Computed values

- C-type Y2O3, yttrium vacancy defect adjacent to hydrogen at an interstitial site (Vac_{Y}–H_{i}), charge -1, spin 1/2, on the Y site with 6 O at a mean 2.28 Å, about C1 symmetry, nucleus: O with 4 Y at 2.28 to 2.35 Å, 2.81 Å from the atom with the most spin: PBEsol on HSE06 geometries (remark: this charge is never the stable one; the sign means little, as η is near 1) quadrupole coupling eQVzz/h of ¹⁷O 1.30 MHz
- amorphous oxide with a metal composition of In:Ga:Zn = 10:1:1, Zn atom (bonded to 5 O; to 4 O without the defect; 2.52 Å from the defect) at an O vacancy holding two H (charge +2; as one H on metal and a hydroxyl; the missing O was bonded to 3 In and 1 Ga; nearest metals Ga at 1.8 Å, In at 2.2 Å, In at 2.5 Å, In at 2.8 Å and In at 3.6 Å): HSE06 on r²SCAN geometries (remark: such values missed their lab check; a learned potential made the glass; includes a lasting rearrangement of the glass; the sign means little, as η is near 1) quadrupole coupling C_Q of ⁶⁷Zn -17.5 MHz
- bare Si(111)-(2×2) with adatoms and rest atoms, etch step SF6(g) → 2 F (each on 1 Si) + SF4 (near the surface, with no covalent bond to it), with the surface's Si-Si parted (SF6 breaking its S-F bond), 1.54 nm² supercell: r²SCAN+rVV10 zero-point correction to the activation barrier (from the adsorbed state) -0.12 eV, zero-point correction to the transition-state energy (relative to the separated reactants) -0.11 eV, zero-point correction to the adsorption energy before reaction 0 eV, zero-point correction to the reaction energy (from the separated reactants to the product) -0.09 eV
- amorphous In-Ga-Zn oxide (In:Ga:Zn = 2:3:1), O atom (of a hydroxyl; neighbours Ga at 2.01 Å (which has 5 O), In at 2.18 Å (6 O), In at 2.38 Å (6 O); H at 0.972 Å; 0.97 Å from the defect) at interstitial H (charge +1; as a hydroxyl; nearest metals Ga at 2.5 Å, In at 2.6 Å, In at 2.8 Å, In at 2.8 Å and In at 3.1 Å), 1 eV broadening, energy scale calibrated to ZnO's measured peak: r²SCAN with half a core hole (remark: not checked against measurements; a learned potential made the glass) peak cross-section of the O K-edge absorption (1st of 2 peaks) 1.35 Mb, peak cross-section of the O K-edge absorption (2nd of 2 peaks) 1.17 Mb
- α-AlF3(01-12) at its sixfold site, reaction Al* + 3 F* + 2 N2H4(g) → Al vacancy + AlF3(N2H4)2(g) at a top Al atom (originally bonded to 6 F), 1.92 nm² cell: ωB97M-V//r²SCAN+rVV10 (remark: not checked against measurements) overall reaction energy per atom removed 2.67 eV
- amorphous oxide with a metal composition of In:Ga:Zn = 1:4:1, Ga atom (bonded to 5 O; 3.76 Å from the defect) at an O vacancy (charge +2; the missing O was bonded to 2 Ga and 1 Zn; nearest metals Ga at 2.0 Å, Ga at 2.3 Å, Ga at 2.6 Å, Zn at 2.7 Å and In at 3.4 Å): r²SCAN (remark: such values missed their lab check; a learned potential made the glass; includes a lasting rearrangement of the glass) quadrupole coupling C_Q of ⁷¹Ga 9.8 MHz, field-gradient asymmetry η 0.79
- trigonal W2C (space group No. 162), fluorine diffusing interstitially: RPBE on rescaled r²SCAN geometries (remark: not checked against measurements; reaching this path from the most stable site may cost more) migration barrier for diffusion in three dimensions (without zero-point energy) 2.27 eV, migration barrier for diffusion in three dimensions (with zero-point energy from r2SCAN) 2.31 eV
- the reaction Ru(acac)2(CO)2* → Ru(acac)(CO)2* + acac* on Ru(0001) precovered with 5.0 O per nm², 1.59 nm² cell, acac: acetylacetonate: harmonic transition-state theory on RPBE//rev-vdW-DF2 (remark: a lower path may have been missed; DFT didn't follow the whole path; may be too fast, as any rise to the separated fragments isn't counted; the reactant is unbound in this method, so this means little) log10 of the forward rate constant in s⁻¹ (200 °C) 7.5, log10 of the forward rate constant in s⁻¹ (300 °C) 8.5, log10 of the forward rate constant in s⁻¹ (400 °C) 9.2
- clean alpha-Al2O3 (1-102), ordered monolayer of the thiol C6H6S (R-SH → RS* + H*, R = phenyl, H* on a surface anion): rev-vdW-DF2 (remark: not checked against measurements; a small difference, which magnifies errors) reaction energy per added molecule (on going from 2.74 to 4.11 per nm², negative if favourable) -1.1 eV
- silanol-terminated SiO2(101) in the α-cristobalite structure, α_OH = 4.9 OH/nm² (single silanols only), reaction O-Cu(acac)* + H2O → O-Cu(OH)* + Hacac (co-reactant's ligand exchange; following O-H* + Cu(acac)2 → O-Cu(acac)* + Hacac; the grafted Cu is bonded to one O of the surface), 1.63 nm² supercell: ωB97M-V//r²SCAN+rVV10 with a CCSD(T) cluster correction (remark: not checked against measurements) adsorption energy before reaction (negative if bound) -1.00 eV, reaction energy (from the separated reactants to the adsorbed products, before desorption) 0.21 eV
- substitutional Ga on the Si site near the interface of SiO2 on the polar faces of GaN, amorphous SiO2 on GaN(0001) (Ga face), interface no. 1, 5.9 Å from the interface into the SiO2, site with 4 O nearest neighbours: HISS (remark: one site in one model; shallow levels aren't counted) stable charge with the Fermi level at the VBM of GaN 0.00 e, stable charge with the Fermi level at the CBM of GaN -1 e
- monoclinic ZrO2 (space group P21/c), Al on Zr's site next to Si on Zr's site, charge -1: r²SCAN Bader charge of Zr (one atom 4.0 Å from the defect's centre) 2.65 e, Bader charge of O (one atom 4.5 Å from the defect's centre) -1.29 e, Bader charge of Zr (one atom 5.4 Å from the defect's centre) 2.65 e
- 4H-SiC, oxygen replacing carbon adjacent to scandium replacing silicon (O_{C}–Sc_{Si}), 4H polytype, charge 0, spin 1/2, on the hexagonal site of C and the quasi-cubic site of Si, about C1 symmetry, nucleus: Sc with 1 O at 2.05 Å and 3 C at 2.11 to 2.15 Å, part of the defect, 3.05 Å from the atom with the most spin: PBEsol on HSE06 geometries net spin on the atom (in its Voronoi cell) 0.089 electrons
- cubic WN (space group No. 221), iron replacing tungsten (Fe_{W}): r²SCAN (remark: not checked against measurements) solution energy (against bulk Fe and bulk W) 1.72 eV
- amorphous oxide with a metal composition of In:Ga:Zn = 3:2:1, O atom (bonded to 2 Ga and 1 Zn; 3.43 Å from the defect) at interstitial H (charge -1; as a hydroxyl; nearest metals Ga at 2.5 Å, Ga at 2.6 Å, Ga at 2.6 Å, In at 2.8 Å and In at 2.8 Å): HSE06 on r²SCAN geometries (remark: such values missed their lab check; a learned potential made the glass; it may ionize in a larger cell; metals trap two of the electrons, and in HSE06 such forms are almost never as stable as charge +1; includes a lasting rearrangement of the glass; the sign means little, as η is near 1) quadrupole coupling C_Q of ¹⁷O 4.92 MHz
- N vacancy with added H near the interface of Si3N4 on the polar faces of GaN, GaN(0001)/a-Si3N4, Ga face, interface 1, distance 1.5 Å into a-Si3N4: HSE06 (remark: one site in one model; shallow levels aren't counted; the passivant doesn't stay bonded at the defect; the defect moves or rebonds away from this site) stable charge with the Fermi level at the VBM of GaN 2 e, stable charge with the Fermi level at the CBM of GaN 0.00 e
- cubic NaCl (space group No. 225), stretched along [111], otherwise unconstrained: HSE06 on r²SCAN geometries (remark: past the first instability in r2SCAN; on a coarse k-mesh that may miss the band edges) band gap (at r2SCAN's highest stress) 3.21 eV
- indium zinc oxide (amorphous, 1 In per 2 Zn), Zn atom (bonded to 4 O; 3.01 Å from the defect) at an O vacancy (charge +2; the missing O was bonded to 1 In and 3 Zn; nearest metals Zn at 2.3 Å, In at 2.4 Å, Zn at 2.8 Å, Zn at 2.9 Å and Zn at 3.0 Å): r²SCAN (remark: not checked against measurements; a learned potential made the glass; without the cell's charged background, about 0.2 eV higher per unit of positive charge; with the core hole its sign may differ) initial-state Zn 1s binding-energy shift (relative to its element's mean in the defect-free film) 0.80 eV, initial-state Zn 1s binding-energy shift (relative to the same atom without the defect) 0.57 eV
- the reaction Ni(tmeda)Cl2* + O* → Ni(CH3N(CH3)CH2CHN(CH3)CH3)Cl2* + OH* on Ni(111), tmeda: tetramethylethylenediamine: optB88-vdW//rev-vdW-DF2 (remark: this method puts whole depositions too far uphill) reaction energy (each species adsorbed separately) -0.47 eV
- bare AlN(10-10), N atom (in C10H24N3W; bonded to C and W) of reacted W(NtBu)2(NMe2)2 (split into C10H24N3W (on Al and N) and C2H6N (on Al)), coverage 0.59 per nm²: r²SCAN on r²SCAN+rVV10 geometries (remark: other products may be lower) Bader charge of N (ground state) -1.13 e, Bader charge of N (with the core hole, counting its charge) -1.06 e, adsorbate's gain of Bader electrons with the core hole (which overstates the charge transfer) 0.37
- cubic Nb3Al (space group No. 223), freestanding NW (wire axis ∥ [111], D = 0.77 nm), 24 atoms/cell, cell formula Al6Nb18: RPBE on rescaled r²SCAN geometries (remark: functionals differ widely on its moments) density of states at the Fermi level 1.27 states/(eV atom)
- clean rutile SnO2(110) surface, C atom (in C2H6N; bonded to 3 H and N; one of 2 alike) of reacted HfCp(NMe2)3 (split into C9H17HfN2 (on O) and C2H6N (on Sn)), adsorbed at an areal density of 0.78/nm²: HSE06 ΔSCF on r²SCAN+rVV10 geometries (remark: its lab check passed, but had no case like this; other products may be lower) core-level C 1s binding energy (from the vacuum level of the adsorbate-free surface, calibrated to one measured line) 290.99 eV
- orthorhombic MgZnO2 (space group No. 26), gadolinium replacing magnesium (Gd_{Mg}), ordered alloy, chemical potentials referenced to the elemental phases: r²SCAN with HSE06 band edges (remark: the guest's 4f shell is frozen; not checked against measurements) formation energy with Fermi level in mid gap -2.01 eV, most stable charge with Fermi level in mid gap 1 e
- the reaction MoCp2Cl2(g) + 6 H2(g) → Mo(s) + 5 C2H4(g) + 2 HCl(g): ωB97M-V with measured sublimation enthalpies (remark: this method missed its lab check) reaction enthalpy at 298 K 0.31 eV
- bixbyite Sc2O3, fluorine replacing oxygen adjacent to zirconium replacing scandium (F_{O}–Zr_{Sc}), net charge 0, at the Sc lattice position having 6 O atoms 2.08 to 2.16 Å away: r²SCAN Bader charge of O (mean over 2 atoms 3.1 Å from the defect's centre) -1.38 e, Bader charge of O (one atom 3.3 Å from the defect's centre) -1.38 e, Bader charge of O (one atom 3.4 Å from the defect's centre) -1.39 e, Bader charge of O (one atom 3.5 Å from the defect's centre) -1.38 e, Bader charge of O (one atom 4.2 Å from the defect's centre) -1.38 e, Bader charge of Sc (one atom 4.2 Å from the defect's centre) 1.97 e
- conversion of adsorbed CH3C(O)2CHC(CH3)O and adsorbed oxygen into adsorbed CH3C(O)2CHC(CH2)O and adsorbed OH on Rh(100): rev-vdW-DF2 (remark: not checked against measurements) reaction energy (each species adsorbed separately) -0.58 eV
- cubic diamond (C), substitutional selenium impurity (Se_{C}), net magnetization 0 μB (q = +2), 1 μB (q = +1): HSE06 mass-weighted displacement ΔQ between the charge states (+2/+1) 1.56 amu^½ Å, largest displacement of an atom between the charge states (+2/+1) 0.15 Å
- amorphous oxide with a metal composition of In:Ga:Zn = 1:3:6, O atom (bonded to 1 In, 1 Ga and 1 Zn; 3.58 Å from the defect) at an O vacancy holding one H (charge -1; as H on metal; the missing O was bonded to 1 In, 1 Ga and 2 Zn; nearest metals Zn at 1.6 Å, Zn at 1.8 Å, Ga at 2.2 Å, In at 2.3 Å and Zn at 2.6 Å): HSE06 on r²SCAN geometries (remark: such values missed their lab check; a learned potential made the glass; it may ionize in a larger cell; metals trap two of the electrons, and in HSE06 such forms are almost never as stable as charge +1) quadrupole coupling C_Q of ¹⁷O 2.98 MHz
- RhCl(CO)2 + CH3C(O)OH → Rh(CH3C(O)O)(CO)2 + HCl (protonolysis, gas phase): transition-state theory with Eckart tunneling on ωB97M-V//ωB97X-D3(BJ) (remark: this method missed its lab check on rates; overstated, as the saddle lies below the reactants) log10 of the rate constant in cm³ molecule⁻¹ s⁻¹ (100 °C, high-pressure limit) -12.1, log10 of the rate constant in cm³ molecule⁻¹ s⁻¹ (200 °C, high-pressure limit) -12.8, log10 of the rate constant in cm³ molecule⁻¹ s⁻¹ (300 °C, high-pressure limit) -13.2, log10 of the rate constant in cm³ molecule⁻¹ s⁻¹ (400 °C, high-pressure limit) -13.4
- the first transition state in the aqueous oxidation of the Si-H bond of SiH(SiH3)2-H (a cluster model of silicon) by H2O2, 2 further explicit waters, etchant at 1 mol/L, multistep oxidation; at this point: Si-O forms: B3LYP-D4/C-PCM Si-H distance (bond to the leaving group) 1.534 Å, magnitude of the imaginary frequency 72 cm-1, Si-O distance (forming bond) 2.217 Å, angle between the forming bond and the bond to the leaving group 170 degrees
- the reaction Al(N(CH3)2)F* → Al(N(CH3)2)* + F* on Al/Ru-terminated RuAl(110): optB88-vdW//rev-vdW-DF2 (remark: the same calculation in rev-vdW-DF2 missed its lab check; the top lies below the separated reactants or products) activation barrier from the adsorbed reactant 0.92 eV
- trigonal Ni2Al3 (space group No. 164), bismuth diffusion by exchange with a vacancy, from Bi_Ni plus V_Ni, ground-state pair has Bi moved to the Al sublattice, rich-limit chemical potentials from the elements or vanishing vacancy formation energy, competing compounds neglected: optB86b-vdW on r²SCAN geometries (remark: the same calculation in r2SCAN missed its lab check; an upper bound; diffusion in real samples may be far faster) activation energy of diffusion with equilibrium vacancies (Ni-rich) 2.98 eV, activation energy of diffusion with equilibrium vacancies (Al-rich) 1.43 eV